{"compound": "cyclo[CH(SiH)CHCHCHCH](a) → cyclo[CH(Si)CHCHCHCH](a) + H(a) step on a Mo5Si3(110) slab with Si termination", "method": "r²SCAN+rVV10//rev-vdW-DF2", "remark": "not checked against measurements", "energy change of the surface reaction, each species adsorbed on its own [eV]": -0.21}
{"compound": "O at an interstitial site in amorphous In-Ga-Zn oxide (In:Ga:Zn = 5:1:3 at. ratio)", "system": "site hosting a peroxide anion at net defect charge 0, cation–O distances 2.03 Å (Zn), 2.18 and 2.65 Å (both In) for one atom, 2.10 and 2.16 Å (both In) for the other", "method": "HISS", "remark": "a learned potential made the glass; not checked against measurements, and a related check on crystals missed; one site in one model", "(0/−2) charge transition level below the CBM [eV]": 1.18}
{"compound": "the gas-phase oxidative addition Ru(C2H5)Cp(CO) + PH3 → RuH(C2H5)(PH2)Cp(CO)", "method": "ωB97X-D3(BJ)", "singlet TS entropy relative to isolated reactants (T = 298 K, p = 1 bar) [J/(mol K)]": -148.2, "ΔZPE‡ (singlet, relative to separated reactants) [kJ/mol]": 8.4}
{"compound": "O3 adsorbate on Ru(10-15) predosed with 2.2 tmm per square nanometre", "system": "1.35 nm² cell, tmm: trimethylenemethane", "method": "optB88-vdW//rev-vdW-DF2", "remark": "the same calculation in rev-vdW-DF2 missed its lab check on clean surfaces; an adsorbed state may be short-lived; it may split as it lands; the layer has a lower arrangement that the search missed; the search may have missed a lower arrangement of the layer", "energy of adsorption (negative = exothermic) [eV]": -4.39}
{"compound": "transition state of the gas-phase reaction Al(CH3CH(CH3)O)(CH3)2 + SiCl(OSiH3)3 → Al(CH3CH(CH3)O)(CH3)Cl + Si(CH3)(OSiH3)3", "system": "singlet path; second reactant: a molecular model of a chloride; surface modeled: silica", "method": "ωB97X-D3(BJ)", "remark": "another of the model's groups binds in the highest saddle, which may lie too low", "bond-breaking Al···C distance [Å]": 2.54, "MBO of the breaking Al–C bond": 0.23, "bond-breaking Si···Cl distance [Å]": 2.42, "MBO of the breaking Si–Cl bond": 0.66, "Al···Cl separation in the nascent bond [Å]": 3.20, "Al–Cl Mayer bond order (forming bond)": 0.11}
{"compound": "amorphous SiO2 with a surface OH density of 4.1 nm⁻²", "system": "band of the Si-O stretch of OH bonded to Si (one mode per cell) at the reacting site after the step O-H* + (O)2Hf(NEtMe)2* → (O)3Hf(NEtMe)* + HNEtMe (earlier: Hf(NEtMe)4 binds at O-H and loses NEtMe as HNEtMe, then the grafted group loses NEtMe as HNEtMe to another O-H), cell covering 1.5 square nanometres", "method": "r²SCAN+rVV10", "remark": "such values missed their lab check in r2SCAN+rVV10; one small patch, and a learned potential made the glass; the product may have lower forms", "wave number (harmonic) [cm^-1]": 1027, "harmonic frequency with H replaced by D [cm^-1]": 999}
{"compound": "free-standing (001) slab of polar orthorhombic (Pca21) Hf0.5Zr0.5O2 with 6 cation layers", "system": "c as polar axis, alternating Hf and Zr planes, 1×2 cell, positive face terminated by 2 OH⁻ and negative face by 2 H⁺, 2 Nd for Hf with 1 O vacancy per cell of 53 Å², dopants in the outermost cation layer on the positive side", "method": "r²SCAN+rVV10", "remark": "not checked against measurements; includes a lasting rearrangement of the host", "Nd incorporation energy from hexagonal Nd2O3 with monoclinic HfO2 formed [eV per Nd]": -0.642}
{"compound": "gas-phase ion-pair formation e⁻ + Ru(CO)4(NCMe) → Ru(CO)3(NCMe)⁻ (rearranged) + CO⁺ + e⁻", "system": "NCMe: acetonitrile", "method": "B2GP-PLYP-D3(BJ)//ωB97X-D3(BJ)", "remark": "not checked against measurements", "thermochemical threshold at 0 K [eV]": 14.13}
{"compound": "amorphous In-Ga-Zn oxide (In:Ga:Zn = 2:3:1)", "system": "O atom (bonded to 1 In, 1 Ga and 1 Zn at 1.81 to 2.06 Å), defect-free, quenched sample 7", "method": "HSE06 on r²SCAN geometries", "remark": "such values missed their lab check; a learned potential made the glass", "¹⁷O NMR quadrupolar coupling parameter C_Q [MHz]": 5.38}
{"compound": "gaseous Ti(NMe2)2(SMe)", "system": "name: bis(dimethylamido)(methanethiolato)titanium", "method": "ωB97M-V//ωB97X-D3(BJ)", "remark": "not checked against measurements", "adiabatic ionization energy (AIE) including structural rearrangement of the cation [eV]": 6.21}
{"compound": "NiCl adsorbed on Al/Ni-terminated NiAl(110) precovered with 5.3 C2H5 per nm²", "system": "0.94 nm² cell", "method": "r²SCAN+rVV10//rev-vdW-DF2", "remark": "the same calculation in rev-vdW-DF2 missed its lab check on clean surfaces; an adsorbed state may be short-lived; the layer has a lower arrangement that the search missed", "E_f [reference phases: Ni(s), HCl(g), H2(g)] [eV]": -1.01, "weakening of adsorption relative to the clean surface (positive if weaker) [eV]": -0.62}
{"compound": "diamond (C)", "system": "substitutional vanadium impurity, charge 0, spin 1/2, about D2d symmetry, nucleus: V with 12 C at 1.81 to 2.58 Å, part of the defect and with the most spin", "method": "r²SCAN on HSE06 geometries", "remark": "not checked against measurements", "eQV_zz/h (⁵¹V) [MHz]": -5.71}
{"compound": "AlN(0001) with 3/4 ML NH2 and 1/4 ML NH3 on the Al top layer", "system": "one impact of a neutral 50 eV Ar atom, incident along the normal, on a line that passes 0.88 Å from H 0.5 Å above the top and 0.77 Å from H 0.3 Å above the top, slab at 0 K", "method": "r²SCAN molecular dynamics", "remark": "one trajectory, not a mean", "total kinetic energy of the atoms remaining at the end of the 306 fs trajectory [eV]": 12.01, "potential-energy increase ΔEp in the final frame, at 306 fs [eV]": 21.07, "final energy loss to the surrounding solid through damping after 306 fs [eV]": 13.77}
{"compound": "tetragonal NbAs", "space_group": "No. 109", "system": "freestanding (001) thin film (t = 2.95 nm), Nb-terminated upper face, dissimilar lower face, 20 atomic layers", "method": "RPBE on rescaled r²SCAN geometries", "remark": "not checked against measurements", "E − E_bulk per atom at 0 K [eV/atom]": 0.131, "excess energy per unit nominal surface area at 0 K [J/m^2]": 1.71}
{"compound": "zinc-blende InP", "space_group": "F-43m", "system": "C migration by the interstitial mechanism, path: the lowest for long-range travel, charge +2", "method": "GGA-PBEsol", "barrier height for migration [eV]": 1.02}
{"compound": "the first transition state in the aqueous cleavage of the Zn-O bond of Zn(OH)(H2O)2-OIn(OH)2(H2O) (a cluster model of an oxide of In, Ga, Zn or Sn, such as IGZO or ITO) by H3PO4", "system": "3 further explicit waters, etchant at 1 mol/L, a path on which the metal first binds the new group; at this point: Zn-O forms", "method": "B3LYP-D4/C-PCM", "imaginary frequency (absolute value) [cm^-1]": 75}
{"compound": "gaseous Al(vinyl)3", "system": "name: trivinylaluminium", "method": "G0W0@ωB97X-D3(BJ)//ωB97X-D3(BJ)", "BE of occupied level 1 (levels counted from the highest, degeneracies grouped) [eV]": 10.1}
{"compound": "Pd in place of one W atom 5.1 Å below the Si-terminated tetragonal WSi2(112) surface", "method": "r²SCAN+rVV10 on rescaled rev-vdW-DF2 geometries", "remark": "the same calculation in rev-vdW-DF2 missed its lab check on pure metals", "substitution energy of Pd for W relative to bulk Pd and bulk W [eV]": 1.47}
{"compound": "the aqueous cleavage of the Zn-O bond of Zn(OH)(H2O)2-OGa(OH)2(H2O) (a cluster model of an oxide of In, Ga, Zn or Sn, such as IGZO or ITO) by HF with H3O⁺", "system": "3 further explicit waters, etchant at 1 mol/L, its parts already together, a path on which the metal first binds the new group", "method": "r²SCAN-D4/SMD//B3LYP-D4", "remark": "this method missed its lab check; includes the metal's uptake of water; the metal may hold too few waters; forms with a further bridge, which can be much lower, were left out", "free energy of the pre-reaction complex with respect to the isolated reactants at 25 °C [kJ/mol]": -83.7, "ΔG of TS1 for Zn-F bond formation at 25 °C with respect to the separate reactants [kJ/mol]": -53.3}
{"compound": "Co(CH2CHCH2)(CO)3 + HN(CH3)2 → Co(N(CH3)2)(CO)3 + CH3CHCH2 (protonolysis, gas phase)", "method": "ωB97X-D3(BJ)", "interatomic distance R(H-C) of the newly created bond in the second product [Å]": 1.10, "H-C Mayer BO (bond formed, product 2)": 0.96}
{"compound": "amorphous In-Ga-Zn oxide (In:Ga:Zn = 2:1:3)", "system": "O atom (bonded to 1 In, 1 Ga and 1 Zn; 3.76 Å from the defect) at interstitial H (charge +1; as a hydroxyl; nearest metals Zn at 2.4 Å, In at 2.7 Å, In at 2.7 Å, Zn at 2.9 Å and Zn at 3.0 Å)", "method": "r²SCAN", "remark": "not checked against measurements; a learned potential made the glass; without the cell's charged background, about 0.2 eV higher per unit of positive charge; with the core hole its sign may differ", "O 1s binding energy shift in the initial-state approximation, relative to the O mean in the pristine film [eV]": 0.22, "initial-state ΔBE(O 1s) vs. the same atom without the defect [eV]": 0.27}
{"compound": "α-Ga2O3 (R-3c) with Zr on 3.12% of the Ga sites (1.3×10²¹ cm⁻³)", "system": "periodic array of neutral dopants, at the undoped r2SCAN lattice, no spin-orbit coupling", "method": "LAK on r²SCAN geometries", "remark": "not checked against measurements", "average energy above the valence band maximum of the Zr d level in the conduction band [eV]": 5.67, "E_bottom(Zr d level in CB) − EV [eV]": 5.60, "E_max(Zr d level in CB) − Ev [eV]": 5.77, "occupancy of the Zr d level in the conduction band [%]": 0.0, "Zr-projected weight of the Zr d resonance in the conduction band [%]": 72}
{"compound": "HfSiO4", "space_group": "I41/amd", "system": "interstitial As, in the lowest form on its migration path", "method": "r²SCAN", "remark": "a rival form or path lies close; not checked against measurements", "V_rel (q = +3, EF = VBM) [Å³]": 17.4, "Ω_rel for q = +3 with EF at the conduction-band minimum [Å³]": 29.3}
{"compound": "HfZrO4", "space_group": "Pc", "system": "La on Zr's site next to Y on Hf's site, polar orthorhombic phase, Hf and Zr in alternate (001) planes, charge -1, spin 1/2, about C1 symmetry, nucleus: O with 1 Zr at 2.10 Å, 2 Hf at 2.12 to 2.28 Å and 1 La at 2.45 Å, 4.7 Å from the atom with the most spin", "method": "HSE", "remark": "this charge is never the stable one", "smallest-magnitude principal value of the ¹⁷O hyperfine tensor [MHz]": -0.54, "¹⁷O A-tensor eigenvalue of intermediate magnitude [MHz]": -0.55, "¹⁷O HFC principal value Aii (greatest in magnitude) [MHz]": -8.18, "core-polarisation term of the isotropic ¹⁷O HFCC [MHz]": 2.12}
{"compound": "excess Y atom in a SiC:H dielectric with 42% H", "system": "EF = (E_VBM + E_CBM)/2", "method": "DD-PBE0 on r²SCAN geometries", "remark": "not checked against measurements; the glass is a bond-switching model", "thermodynamically stable charge state [e]": 1}
{"compound": "a bilayer of α-In2Se3-type Al2Te3 (fourfold side down) in AbBcA AcCbA stacking", "system": "sites lettered from the bottom, anions in capitals", "method": "r²SCAN+rVV10", "remark": "not checked against measurements; rough, as the gap is nearly or fully closed", "energy relative to AbBcA BaAcB stacking [meV per unit cell]": 84.08, "vertical separation between the closest atomic planes of neighboring layers [Å]": 4.313, "potential step ΔV (upper minus lower vacuum) [mV]": -2515.0}
{"compound": "CoCp(CO)2 adsorbed on bare monoclinic HfO2(001)", "system": "associative (non-dissociative) adsorption at 0.95 nm⁻²", "method": "r²SCAN+rVV10", "remark": "the surface is metastable, as it has a lower form; a bond of the surface opens", "adsorption-induced deformation energy of the surface [eV]": 4.41, "adsorbate deformation energy [eV]": 4.04, "interaction energy of adsorbate and substrate frozen in their adsorbed geometries [eV]": -11.02, "nonlocal correlation contribution to the adsorption energy (dispersion) [eV]": -0.82}
{"compound": "β-Si3N4(0001) with 6.0 Si-H and 6.0 NH per nm²", "system": "O atom (bonded to N of the surface) of reacted O3 (split into OH (with H from the slab, on Si), O (on Si) and O (on N)), θ = 0.67 nm⁻²", "method": "PBEsol ΔSCF on r²SCAN+rVV10 geometries", "remark": "not checked against measurements; other products may be lower; less sure, as electrons probably drifted into a level that the hole pulls down", "BE(O 1s) − BE(O 1s, O bonded to O in O3 gas) [eV]": -4.94}
{"compound": "a Ge vacancy near the interface of HfO2/SiO2 on Si0.75Ge0.25(001) strained to Si", "system": "7.3 Å into the Si0.75Ge0.25 from interface 4, the lower (001) face of Si0.75Ge0.25 against SiO2, at a site bonded to 1 Ge + 3 Si", "method": "TASK", "remark": "one site in one model; the defect moves or rebonds away from this site; not converged with the cell's size; the same calculation in HSE06 missed its lab check", "thermodynamic charge transition level ε(0/-1) referenced to the Si0.75Ge0.25 valence band maximum [eV]": 0.16, "thermodynamic charge transition level ε(-1/-2) referenced to the Si0.75Ge0.25 valence band maximum [eV]": 0.52}
{"compound": "additional O atom in a-Mo36Si18N46", "system": "one supercell, saddle-point configuration of the least-barrier path connecting periodic images, distances to Si 1.77 Å and to Mo 2.04, 2.14, 2.37, 2.51, 2.61 Å, classical (no ZPE)", "method": "PBEsol on rescaled r²SCAN geometries", "remark": "not checked against measurements; a most stable site has a host atom moved to another place, and a lower one may have been missed; for H in metallic glasses such barriers are mostly above the measured ones; a learned potential made the glass", "energy barrier to diffusion E_diff [eV]": 3.22}
{"compound": "wurtzite GaN", "space_group": "P63mc", "system": "B on Ga's site next to Fe on Ga's site, net spin 5 μB at charge 0 and 4 μB at charge -1", "method": "HSE", "remark": "such values missed their lab check", "emission bandwidth at 0 K for hole capture by a center of charge -1 [eV]": 0.45}
{"compound": "the reaction Si2H6* → 2 SiH3* on Ru/Si-terminated CsCl-type RuSi(110) precovered with 6.2 CO per nm²", "system": "0.97 nm² cell", "method": "optB88-vdW//rev-vdW-DF2", "remark": "not checked against measurements; an adsorbate has partly split; an adsorbed state may be short-lived; it may split as it lands", "energy change of the surface reaction, each species adsorbed on its own [eV]": -1.46}